First-principles data

With PBEsol on HSE06 geometries, we obtain for Ca replacing Ga in wurtzite GaN (charge 0, spin 1/2, about Cs symmetry, nucleus: Ga with 4 N at 1.93 to 1.95 Å, 3.38 Å from the atom with the most spin) (remark: the isotropic part lacks core polarization) an isotropic ⁶⁹Ga hyperfine coupling a of -14.7 MHz and an axial ⁶⁹Ga hyperfine coupling b (A∥ = a + 2b) of 0.56 MHz.

With r²SCAN, we obtain for a Ga atom (with a share of the trapped electrons; neighbours O at 1.91, 1.98, 2.08 and 2.10 Å; nearest metal In at 2.75 Å; 1.63 Å from the defect) at an O vacancy holding one H (charge -1; as H on metal; the missing O was bonded to 1 In and 2 Ga; nearest metals Ga at 1.6 Å, In at 1.7 Å, Ga at 2.1 Å, Ga at 3.2 Å and Ga at 3.8 Å) in amorphous oxide of In and Ga in the atomic ratio 1:2 (remark: such values missed their lab check; a learned potential made the glass; metals trap two of the electrons, and in HSE06 such forms are almost never as stable as charge +1; the sign means little, as η is near 1) a quadrupole coupling C_Q of ⁷¹Ga of -12.8 MHz and a field-gradient asymmetry η of 0.92.

Calculations on the aqueous conversion of [Ni(C3H4N2)2(OH)(H2O)3]⁺ (octahedral, triplet, ligand bound by 2 ring N, protonated at ring N ×2) to [Ni(C3H3N2)(C3H4N2)(H2O)4]⁺ (octahedral, triplet, ligand bound by 2 ring N, protonated at ring N) (balanced by liquid water; ligand, in any protonation state: imidazole) with ωB97M-V/SMD//B3LYP-D4 with no outer waters (remark: not checked against measurements) yield a standard Gibbs energy change at 25 °C of 0.7 kJ/mol.

Calculations on Ta substituting for Ir at the Σ5 (310)[001] symmetric tilt grain boundary in CsCl-type IrAl (substituting for Ir 1.3 Å from the boundary plane, one solute atom per 0.85 nm²) with r²SCAN (remark: not checked against measurements) yield a segregation energy from a substitutional site in bulk IrAl (negative if bound) of -1.34 eV.

Calculations on the band of the Si-O stretch of OH bonded to Si (the lower in wavenumber of 2 such; one mode per cell) at the reacting site after the step O-SiMe3* + ZrCp(NMe2)3 → O-Zr(C5H5)(NMe2)2* + SiMe3(NMe2) (earlier: SiMe3(NMe2) binds at O-H and loses NMe2 as HNMe2) on α-cristobalite SiO2(101) with 4.9 single silanols per nm² (1.6 nm² cell) with r2SCAN+rVV10 (remark: the product may have lower forms) yield a mean length of the stretching bonds of 1.634 Å and a Cartesian force constant between the bond's two atoms (along the bond) of 25.1 eV/Å².

Calculations on a Ga atom (bonded to 4 O at 1.80 to 1.87 Å) in amorphous oxide of Ga and Zn in the atomic ratio 2:1 (non-defective cell, melt-quench realization 3) with LAK on r2SCAN geometries (remark: such values missed their lab check; a learned potential made the glass) yield a quadrupole coupling C_Q of ⁷¹Ga of 17.2 MHz.

Calculations on an In atom (bonded to 4 O; 3.63 Å from the defect) at an O vacancy (charge +2; the missing O was bonded to 1 In, 1 Ga and 2 Zn; nearest metals Zn at 2.6 Å, In at 2.6 Å, Ga at 2.7 Å, Zn at 2.8 Å and Ga at 3.2 Å) in amorphous In-Ga-Zn oxide (In:Ga:Zn = 1:1:4) with r²SCAN (remark: such values missed their lab check, which had only other elements; a learned potential made the glass) yield a quadrupole coupling C_Q of ¹¹⁵In of 234 MHz and a field-gradient asymmetry η of 0.37.

Calculations on polar orthorhombic (Pca21) HfO2 with Mg on 6.25% of the cation sites and Mo on 6.25% of the cation sites (fully relaxed Hf28Mg2Mo2O64 supercell, one special quasi-random structure) with GGA-PBEsol (remark: not checked against measurements) yield a lattice constant a of 5.222 Å, a lattice constant b of 4.997 Å and a lattice constant c of 5.032 Å.

With binary-encounter-Bethe (BEB) theory on Hartree-Fock orbitals with an ωB97M-V threshold, we obtain for gaseous ScH(iPr)2 (name: hydridodiisopropylscandium) (remark: not checked against measurements) a peak total electron-impact ionization cross section of 21.0 Å² and an electron energy at the peak of the ionization cross section of 70 eV.

With HSE06, we obtain for C on O's site next to Ca on Al's site in α-Al2O3 (R-3c) (in its lowest form at each charge) (remark: the supercell may bias an open shell's anisotropy; not checked against measurements) a change in formation energy at a hydrostatic volume change of -1.5% (charge -1, Fermi level at the valence band top) of 434 meV, a change in formation energy at a hydrostatic volume change of +1.5% (charge -1, Fermi level at the valence band top) of -427 meV, a change in formation energy at -2% biaxial strain in the (001) plane (charge -1, Fermi level at the valence band top) of 936 meV, a change in formation energy at +2% biaxial strain in the (001) plane (charge -1, Fermi level at the valence band top) of -1144 meV, a change in formation energy at -1% strain under uniaxial stress along [100] in the most favourable orientation (charge -1, Fermi level at the valence band top) of 129 meV and a change in formation energy at +1% strain under uniaxial stress along [100] in the most favourable orientation (charge -1, Fermi level at the valence band top) of -242 meV.

Calculations on Na replacing Si in ZrSiO4 (I41/amd, tetragonal) with DD-RSH-CAM (remark: this charge state isn't settled) yield a distance from the Na atom to its nearest neighbour, O (charge +3) of 2.15 Å, a displacement of the Na atom from the lattice site (charge +3) of 1.69 Å, a distance from the Na atom to its nearest neighbour, O (charge +1) of 2.00 Å, a displacement of the Na atom from the lattice site (charge +1) of 1.50 Å, a distance from the Na atom to its nearest neighbour, O (charge 0) of 1.97 Å and a displacement of the Na atom from the lattice site (charge 0) of 1.45 Å.

With rev-vdW-DF2, we obtain for atomic I adsorbed on Rh(111) precovered with 1.9 (Cp) per nm² (1.57 nm² cell) a shortest bond from adsorbate I to surface Rh of 2.70 Å.

Calculations on structurally amorphous Ru65Nb35 (quenched from the melt) with GGA-PBEsol (remark: a learned potential made the glass) yield a shortest distance from Nb to the nearest Nb of 2.68 Å, a shortest distance from Nb to the nearest Ru of 2.40 Å and a shortest distance from Ru to the nearest Ru of 2.38 Å.

Calculations on a shorted capacitor of polar (Pca21) ZrO2 (001) between V-ended VN(111) electrodes (8 cation planes thick, rock-salt VN strained to fit the film, abrupt single-domain model, polarization counted from cubic fluorite) with RPBE on r2SCAN+rVV10 geometries (remark: not checked against measurements; the electrode is strained by up to 5.0%) yield an out-of-plane electric field in the film (negative if it opposes the polarization) of 2.2 MV/cm.

Calculations on the vapor-phase protolysis CrO2Cl2 + (CH3)2NNH2 -> CrO2(CH3N(CH3)NH)Cl + HCl with r2SCAN-D4//ωB97X-D3(BJ) (remark: the same calculation in ωB97M-V missed its lab check on activation energies; part of the path wasn't followed, so the barrier may be higher) yield an activation enthalpy at 298 K (from separated reactants, singlet path) of 8.8 kJ/mol.

Calculations on Ba replacing Hf complexed with Ba replacing Hf in baddeleyite-type HfO2 (charge -1, spin 1/2, about C1 symmetry, nucleus: O with 1 O at 2.01 Å, 2 Hf at 2.01 to 2.32 Å and 2 Ba at 2.45 to 2.57 Å, part of the defect and with the most spin) with r2SCAN on HSE06 geometries (remark: this charge is never the stable one; in a test radical the isotropic part was over 25% off the all-electron value) yield an isotropic ¹⁷O hyperfine coupling a of -95.0 MHz and an axial ¹⁷O hyperfine coupling b (A∥ = a + 2b) of -85.3 MHz.

Calculations on Be-doped monoclinic HfO2 (P21/c) with Be on 3.12% of cation sites and charge-compensating vacancies on 1.56% of O sites (ε_xx = ε_yy = +2% referred to the polar phase's (111) plane, this phase's own lowest-energy orientation, one SQS realization, Hf31BeO63) with GGA-PBEsol (remark: not checked against measurements) yield an energy relative to the polar Pca21 film of -25.3 meV per formula unit.

With RPBE//rev-vdW-DF2, we obtain for NO adsorbed on Mo(110) precovered with 1.1 PhMe per nm² (A = 1.75 nm²) (remark: the same calculation in rev-vdW-DF2 missed its lab check on clean surfaces; the clean surface's cell may differ in width) a change in adsorption energy from the clean surface (positive if weaker) of 0.00 eV.

With rev-vdW-DF2//r2SCAN+rVV10, we obtain for the etch step (*Ge)2(*GeH)Ge(SH) + HF(g) + HF(g) → (*Ge)(*GeH)GeF(SH) + *GeH + HF(g) (HF breaking the Ge-Ge back bond, with a second HF as the proton's relay) on one-SH-one-H-per-dimer Ge(100)-(2×1) with all SH on the same side of the row (the site Ge atom begins bonded to S at 2.26 Å and to Ge at 2.45, 2.46, 2.50 Å, 1.28 nm² lateral cell) (remark: r2SCAN+rVV10 missed its lab check on barriers) an activation barrier (from the adsorbed state) of 1.40 eV, a transition-state energy (relative to the separated reactants) of 0.50 eV and a reverse barrier (from the adsorbed products) of 0.46 eV.

With HISS, we obtain for N substituting for O near the a-SiO2/a-InGaZnO4 interface (site in the amorphous InGaZnO4 film, 1.3 Å off interface 1, bonds to 1 gallium and 2 indium) (remark: one site in one model; a metastable level in HSE06; includes a wider rearrangement of the stack; an unsure charge correction; the same calculation in HSE06 missed its lab check) a transition level above valence band of amorphous InGaZnO4 (+4/0) of 2.43 eV.

With optB88-vdW//rev-vdW-DF2, we obtain for the reaction Pt(CH2CHCH2)2* → Pt(CH2CHCH2)* + CH2CHCH2* on Si-terminated PtSi(011) (axes b < a < c) precovered with 15.8 Si per nm² (A = 1.58 nm²) (remark: the same calculation in rev-vdW-DF2 missed its lab check on clean surfaces' barriers; the barrier may be far too high, as the path may not begin at the reactant's lowest pose; the surface itself rearranges; the search may have missed a lower arrangement of the layer; it binds differently on the clean surface) an energy of the transition state less that on the clean surface, both relative to the gas of 0.96 eV.

With optB88-vdW//rev-vdW-DF2, we obtain for the reaction CO2* → CO* + O* on Ir(211) precovered with 5.5 O per nm² (1.09 nm² cell) (remark: the same calculation in rev-vdW-DF2 missed its lab check on clean surfaces' barriers; it binds differently on the clean surface) an energy of the transition state less that on the clean surface, both relative to the gas of 0.78 eV.

Calculations on the reaction Li(PEt3)* + F* → Li vacancy + LiF(PEt3)(g) at a top Li atom (originally bonded to 5 F) on LiF (100) surface (cell area 1.18 nm²) with HSE06-D3(BJ)//r2SCAN+rVV10 (remark: not checked against measurements) yield a desorption energy of the etch product of 4.26 eV.

With r2SCAN with semicore states, we obtain for an O atom (bonded to 1 In, 2 Ga and 1 Zn at 1.87 to 2.18 Å) in amorphous oxide with a metal composition of In:Ga:Zn = 1:4:1 (non-defective cell, melt-quench realization 7) (remark: such values missed their lab check; a learned potential made the glass) a quadrupole coupling C_Q of ¹⁷O of -2.11 MHz.